Simulation summary

HSE gives the AuCu5 (100) surface (Cmmm, no. 65) (9.2 Å thick layer) a calculated energy gap of 0.00 eV.
PET-OMat-S (machine-learned potential) gives Hf8C2N3 (C2/m) an average volume per atom of 14.7 Å³/atom.